Calculated properties

HSE06 gives interstitial oxygen near the interface between amorphous ZrO₂ and the underlying amorphous Al₂O₃ (in amorphous Al₂O₃, 4.9 Å away from interface 1, relaxed coordination 2 × Al + 1 × O in charge state +2 and 4 × Al in charge state -2) (remark: one site in one model; this method missed its lab check) a thermodynamic transition level ε(+1/0) relative to the valence band maximum of amorphous ZrO₂ of 1.05 eV, an E_CBM(a-ZrO₂) − ε(+1/0) of 4.01 eV, a thermodynamic transition level ε(+1/0) relative to the valence band maximum of amorphous Al₂O₃ of 0.94 eV and an E_CBM(a-Al₂O₃) − ε(+1/0) of 4.50 eV.
one-shot HSE06 on r²SCAN+rVV10 orbitals and geometries predicts that an isolated TiO₂(101) slab of 6 cation layers cleaved from bulk anatase (I41/amd) (2×1, bare, 1 Al for Ti and 1 interstitial H per cell (39 Å²), dopants in the topmost cation layer) (remark: not checked against measurements) has a solution energy (taking up corundum and H2O and giving off rutile TiO2) of -0.173 eV per Al.
ωB97M-V/SMD//B3LYP-D4 gives the aqueous cleavage of the Si-O bond of Si(CH₂CH₂CF₃)(OH)₂-OSiH₃ (a cluster model of a low-k film or a silane's monolayer) by water (+3 explicit H2O, pure H2O, associative) (remark: this method missed its lab check; the change with temperature is unreliable) a ΔG‡ at 80 °C (maximum rise in G from the reactants or any prior minimum) of 115.4 kJ/mol, a log10(k_Eyring/s⁻¹) per bond at 80 °C in pure water of -4.2, a ΔG‡ at 160 °C (maximum rise in G from the reactants or any prior minimum) of 132.3 kJ/mol and a log10(k_Eyring/s⁻¹) per bond at 160 °C in pure water of -3.0.
rev-vdW-DF2 gives the reaction Al(CH3)F* → Al(CH3)* + F* on Al/Rh-terminated RhAl(110) precovered with 6.9 Al(CH3) per nm² (1.01 nm² cell) (remark: this method puts whole depositions too far uphill; the layer rearranges into a higher form than its reference, and a lower one may exist; an adsorbed state may be short-lived; the surface itself rearranges) a reaction energy with each species adsorbed separately of 0.30 eV.
PBEsol on HSE06 geometries predicts that interstitial Ir in beta-Si3N4 in P63/m (charge +1, spin 1, about S6 symmetry, nucleus: Si with 4 N at 1.72 to 1.76 Å, 3.47 Å from the atom with the most spin, mean of 6 alike) has a net spin within the atom's Voronoi cell of 0.004 electrons.
RPBE on rescaled r²SCAN geometries gives cleavage on the (10-10) plane of IrAl3 in P63/mmc (Na3As-type structure, a cut that shares one atomic plane's atoms between the two sides, with Al outermost on both sides) (remark: not checked against measurements; this cut was chosen for its relaxed work, and a flat one may break fewer bonds) a rigid W_sep (both faces together, unrelaxed) of 2.17 J/m² and a maximum traction under rigid separation (estimated at the r2SCAN peak-traction opening) of 17.4 GPa.
HSE06 on r²SCAN geometries gives an O atom (bonded to 1 In, 1 Ga and 2 Zn; 3.08 Å from the defect) at an O vacancy holding one H (charge -1; as H on metal; the missing O was bonded to 2 In and 1 Ga; nearest metals Ga at 2.0 Å, In at 2.4 Å, In at 2.4 Å, Zn at 3.1 Å and Ga at 3.1 Å) in amorphous In-Ga-Zn oxide (In:Ga:Zn = 2:1:3) (remark: such values missed their lab check; a learned potential made the glass; it may ionize in a larger cell; metals trap two of the electrons, and in HSE06 such forms are almost never as stable as charge +1; includes a lasting rearrangement of the glass) a ¹⁷O quadrupolar coupling constant C_Q of 1.77 MHz.
r2SCAN gives the O-W pair (O_S–W_Mo) in 2H-MoS₂ in No. 194 (2H stacking, cell parameters taken from experiment, defect charge 0) an average Bader charge of 2 S atoms 3.9 Å from the defect center of -0.62 e, a net Bader charge of one molybdenum atom located 4.0 Å from the centre of the defect of 1.25 e, an average Bader charge of 2 S atoms 4.0 Å from the defect center of -0.63 e and an average Bader charge of 2 S atoms 4.5 Å from the defect center of -0.63 e.
PBEsol on HSE06 geometries predicts that the As-Ga pair (As_Ga–Ga_As) in GaAs (charge +1, spin 1/2, about Cs symmetry, nucleus: Ga with 3 As at 2.43 to 2.48 Å and 1 Ga at 2.49 Å, 2.49 Å from the atom with the most spin, mean of 2 alike) (remark: probably depends on the cell's size; sensitive to the k-mesh) has a net spin within the atom's Voronoi cell of 0.087 electrons.
ωB97M-V/C-PCM//B3LYP-D4 predicts that the aqueous Ge(SiH₃)₂(OH)-SiH₃ + NH₂O⁻ reaction (Ge–Si cleavage, SiGe cluster model) (3 extra explicit H2O, [etchant] = 1 M, associative pathway) (remark: this method missed its lab check; ωB97M-V's barriers for Ge and SiGe are far above those from measured etch rates) has a ΔG‡ at 25 °C (maximum rise in G from the reactants or any prior minimum) of 80.9 kJ/mol and a log₁₀(k_TST/s⁻¹) per bond (25 °C, [etchant] = 1 M) of -1.4.
DD-RSH-CAM gives interstitial Ar in BN in F-43m (remark: the carriers may be the host's own; a lower state may be missing; this method missed its lab check) a (+2/+1) defect level above the top of the valence band of 3.06 eV and a (+2/+1) defect level below the bottom of the conduction band of 3.48 eV.
r2SCAN gives an O atom (bonded to 3 Ga; 2.67 Å from the defect) at an O vacancy (charge +2; the missing O was bonded to 1 In, 2 Ga and 1 Zn; nearest metals Ga at 1.9 Å, Zn at 2.2 Å, In at 2.3 Å, Ga at 2.4 Å and Ga at 3.5 Å) in amorphous In-Ga-Zn oxide (In:Ga:Zn = 1:4:1) (remark: not checked against measurements; a learned potential made the glass; includes a lasting rearrangement of the glass; without the cell's charged background, about 0.2 eV higher per unit of positive charge; with the core hole its sign may differ) an initial-state O 1s core-level binding energy shift relative to the O average in the defect-free film of -0.30 eV and an initial-state ΔBE(O 1s) vs. the same atom without the defect of 0.09 eV.
r²SCAN+rVV10 predicts that the band of the rock of CH3 bonded to Si (the highest in wavenumber of 3 such; 3 modes per cell) at the reacting site before the step O-SiMe3* + MoO2Cl2 → O-MoO2Cl* + SiMe3Cl (earlier: SiMe3(NMe2) binds at O-H and loses NMe2 as HNMe2) on α-cristobalite SiO2(101) with 4.9 single silanols per nm² (1.6 nm² cell) (remark: such values missed their lab check in r2SCAN+rVV10) has an intensity-weighted ⟨ν̃_harm⟩ of 856 cm-1 and a vibrational wavenumber in the harmonic approximation with hydrogen exchanged for deuterium of 753 cm-1.
r²SCAN+rVV10 gives the band of the C-C stretch of CH bonded to two C and Ru (mixed with the bend of CH bonded to two C and Ru; C-C stretch of CH2 bonded to two C; the highest in wavenumber of 4 such; one mode per cell) at the reacting site after the step Ru(EtCp)2 → C14H17Ru* + H* (Ru(EtCp)2 dissociates at a C-H bond of an ethyl's CH3) on iridium(111) carrying a quarter monolayer of oxygen in fcc hollows, (2×2) (computational cell 1.0 nm² in area) (remark: such values missed their lab check in r2SCAN+rVV10; the product may have lower forms) a harmonic frequency of 1491 cm-1 and a vibrational wavenumber in the harmonic approximation with hydrogen exchanged for deuterium of 1448 cm-1.
DD-PBE0 on HSE06 geometries gives Ge on Al's site next to La on Al's site in α-Al2O3 in R-3c (charge 0, spin 1/2, about C1 symmetry, nucleus: Ge with 6 O at 1.94 to 2.15 Å, part of the defect and with the most spin) (remark: this charge is never the stable one) a ⁷³Ge quadrupolar coupling constant of 19.7 MHz and a net spin within the atom's Voronoi cell of 0.408 electrons.
DD-PBE0 on HSE06 geometries gives the F-Ta pair (F_O–Ta_Hf) in ordered Hf₀.₅Zr₀.₅O₂ in No. 7 (polar orthorhombic phase, Hf and Zr in alternate (001) planes, charge -1, spin 1/2, on the O site with 2 Hf and 2 Zr at a mean 2.19 Å, about C1 symmetry, nucleus: Ta with 6 O at 1.99 to 2.42 Å and 1 Zr at 2.91 Å, part of the defect and with the most spin) (remark: transition-metal guests' couplings missed their lab check; this charge is never the stable one; the orbital term is left out, and may be large; the isotropic part lacks core polarization) an axial component b of the ¹⁸¹Ta hyperfine tensor (A∥ = A_iso + 2b) of 46.8 MHz.
r2SCAN gives P on Si's site near the interface of HfO2/SiO2 on Si(001) (2.1 Å inside the Si from interface 1, where its top (001) surface meets SiO₂) (remark: one site in one model; shallow levels aren't counted; includes a wider rearrangement of the stack) a q(E_F = E_VBM), Si of 1 e and an equilibrium defect charge for the Fermi level at E_C of Si of 0.00 e.
r²SCAN+rVV10 predicts that the reaction P=O + H2 → P(H)-OH of one molecule with one P=O bond in phosphosilicate glass (PSG) with P:Si = 1:8 (Si₃₂P₄O₇₄ model) (reaction at one representative 1.45 Å bond, the attacked phosphorus lying 1.45, 1.57, 1.58 and 1.58 Å from its four bonded O atoms, the double-bonded oxygen joined to 1 P) (remark: this method missed its lab check on reaction energies; the glass is a bond-switching model) has a reaction energy relative to the gas-phase molecule and the pristine glass (negative = exothermic) of 0.54 eV.
optB88-vdW on rev-vdW-DF2 geometries gives an ordered monolayer of the carboxylic acid C9H18O2 (R-COOH → RCOO* + H*, R = octyl, H* on a surface anion) on bare hexagonal La₂O₃(0001) (molecular coverage 4.99 nm⁻², 2 per periodic cell) (remark: not checked against measurements; includes a rearrangement of the surface) an average reaction energy per adsorbate (uncoated surface and gas as reference, negative = favourable) of -2.54 eV.
a mean-field microkinetic model on RPBE//rev-vdW-DF2 (worse than guessing on published processes) gives thermal ALD of NiSi on Ni/Si-terminated NiSi(010) (axes b < a < c) from Ni(Me-amd)2, then SiH4, then H2 (doses: 10 Pa for 2 s then 100 Pa for 10 s then 100 Pa for 10 s, with 5 s purges, Me-amd: N,N'-dimethylacetamidinate) (remark: this model missed its lab check; may include a sideways shift of the top layer, which this method favours; growth from the precursor alone may be false; the precursor already loosens a ligand as it lands; the model has no sink for the precursor's carbon, so any that stays limits growth; saturation is unsure, as dense layers rebuild the surface; unlimited, CVD-like growth from an endless supply of gas, off the film's composition, with solid C favoured; the amount may depend on the film's assumed reach) a net Ni GPC at 300 °C of 260 atoms/nm² and a net Si GPC at 300 °C of 420 atoms/nm².
r²SCAN+rVV10 gives diamond(100)-(2×1), with one H on each dimer atom, after replacing 15.8 H per nm² by F (periodic surface cell, 1.01 nm² in area) (remark: this method missed its lab check on level shifts) a vacuum-level shift ΔE_vac from the unmodified surface, with the slab-interior potential as reference of 4.16 eV.
harmonic transition-state theory on optB88-vdW//rev-vdW-DF2 predicts that the reaction Rh(EtCp)(chd)* → Rh(cyclo[CH2CHCHCHCHCH])(EtCp)* + H* on Rh(211) (chd: 1,3-cyclohexadiene) (remark: the same calculation in rev-vdW-DF2 missed its lab check on barriers; an adsorbate's ring lies on the surface, and has nearly left its metal; further bonds break past the saddle) has a log10(k_1/s⁻¹), forward step, T = 200 °C of 7.9, a log10(k_1/s⁻¹), forward step, T = 300 °C of 8.8 and a log10(k_1/s⁻¹), forward step, T = 400 °C of 9.5.
PBEsol ΔSCF on r²SCAN+rVV10 geometries gives an O atom (in C2H7InNO; bonded to H and In) of the adsorbed product of the step O-In(NMe2)2* + H2O → O-In(NMe2)(OH)* + HNMe2 (earlier: In(NMe2)3 monomer binds at O-H and loses NMe2 as HNMe2) on (0001) face of wurtzite-structure ZnO after hydroxylation, carrying 5.6 OH bridges per nm² (adsorbate coverage of 0.92 per nm²) (remark: its lab check passed, but had no case like this; the slab has an unscreened polarization field; the slab's own field lowers the top's lines by roughly 0.2 eV against the substrate's; the product may have lower forms) a binding energy E_b of the oxygen 1s level with respect to the vacuum level of the surface without adsorbates (calibrated to one measured line) of 534.17 eV and a binding energy offset of the oxygen 1s photoemission peak from the substrate's own peak of 0.64 eV.
r²SCAN+rVV10 gives the band of the bend of OH bonded to two Hf (the higher in wavenumber of 2 such; 3 modes per cell) at the reacting site before the step N-H* + HfCl4 → N-HfCl3* + HCl on aminated monoclinic HfO₂(001) with 3.8 bridging NH₂ and 3.8 bridging OH per nm² (computational cell 1.1 nm² in area) (remark: such values missed their lab check in r2SCAN+rVV10) a min. harmonic freq. in the band of 1211 cm-1 and an upper end of the band's harmonic frequency range of 1215 cm-1.
HISS gives the P-vacancy pair (P_Si–V_Ge) in zinc-blende Si₀.₅Ge₀.₅ in No. 216 (ordered alloy, total magnetic moment 1 μB for q = 0 and 0 μB for q = -1) (remark: the same atoms are lower as another defect; such values missed their lab check) an E_em for electron capture at q = 0 (vertical, if radiative) of 0.21 eV, a vertical defect-to-conduction-band transition energy, initial charge -1 of 1.00 eV, a vertical photoluminescence energy for hole capture at charge -1 of 0.35 eV and a vertical optical transition energy for hole ionization at q = 0 of 1.14 eV.
r²SCAN-D4//ωB97X-D3(BJ) predicts that the reactant complex of the gas-phase oxidative addition Rh(acac) + HBr → RhH(acac)Br (triplet; acac: acetylacetonate) (remark: not checked against measurements; a ground state's spin is unsure) has a ΔH(298 K) relative to separated reactants of -74.4 kJ/mol.
PBE0-D3(BJ)//ωB97X-D3(BJ) predicts that the gas-phase ligand exchange TiHI3 + BH3 → TiH2I2 + BH2I (remark: not checked against measurements) has a ΔH of reaction at 298 K of 115.8 kJ/mol.
TASK on r²SCAN geometries gives diamond:Si (Fd-3m host, 0.781% Si occupancy of the C sites, 1.4×10²¹ dopants per cm³) (periodic neutral impurities, r2SCAN lattice of the undoped host, spin-orbit coupling neglected) (remark: not checked against measurements) a zone-folding-corrected conduction-band group velocity relative to the undoped band's, at the Fermi level that one electron per dopant would give of 1, a fraction of spectral weight remaining in the unfolded conduction band at the one-electron-per-dopant filling level of 95 %, a fraction of conduction-band weight on silicon at the level one electron per dopant would fill to of 1.5 % and a wavefunction weight of the undoped conduction band on the replaced atom, at the nominal Fermi level for one electron per impurity atom of 0.8 %.
LDA predicts that perovskite SrZrO3 with 1 Bi for Sr and 1 Li for Sr in 8 formula units (lowest arrangement found, stress-free, space group Pm, pseudocubic axes a ≤ b ≤ c) (remark: not checked against measurements) has a cell length a of 4.029 angstrom, a b lattice parameter of 4.042 angstrom, a cell parameter along the c axis of 4.047 angstrom, a formula unit volume V_fu of 65.90 Å³, a ⟨B–X–B⟩ angle (B = octahedral cation, X = bridging anion) of 151.6 ° and a maximum angular distortion of the unit cell from 90° of 1.0 °.
TASK gives Sn on Ga's site with added H near the interface of amorphous Al2O3 on β-Ga2O3(-201) (0.5 Å into the β-Ga2O3 from interface 1) (remark: one site in one model; a metastable level in HSE06; includes a wider rearrangement of the stack; the same calculation in HSE06 missed its lab check) a charge transition level (CTL) +1/0 with the β-Ga₂O₃ VBM set to zero of 1.18 eV.
transition-state theory on r²SCAN+rVV10 predicts that a single Cr adatom on H/Ru(0001) (θ_H = 1 ML in fcc hollows) (remark: this method missed its lab check on barriers) has a Γ_hop per path in the easiest direction at 25 °C of 3.7e+07 s⁻¹, a Γ_hop per path in the easiest direction at 100 °C of 3.6e+08 s⁻¹, a Γ_hop per path in the easiest direction at 250 °C of 4.7e+09 s⁻¹ and a Γ_hop per path in the easiest direction at 400 °C of 2e+10 s⁻¹.
HSE06 predicts that N on O's site near the interface of amorphous Al2O3 on amorphous InGaZnO4 (1.8 Å into the amorphous InGaZnO4 from interface 2, at a site bonded to 2 In + 2 Zn) (remark: one site in one model) has a net spin polarization N↑ − N↓ in charge state +1 of 0.00 Bohr magnetons, a distance from the N atom to its nearest bonded neighbor, O, in the +1 charge state of 1.503 angstrom and an IAO charge of the N atom, charge state +1 of -0.89 e.